{"formula": "gas-phase abstraction Ir(EtCp)(cod) + H → Ir(cyclo[C(CH2CH2)CHCHCHCH])(cod) + H2", "case": "cod: 1,5-cyclooctadiene", "xc": "ωB97X-D3(BJ)", "Hirshfeld stockholder charge on the first product's iridium atom [e]": 0.19, "interatomic distance for the second product's new H-H bond [Å]": 0.76, "Mayer bond index for the second product's new H-H bond": 1.00}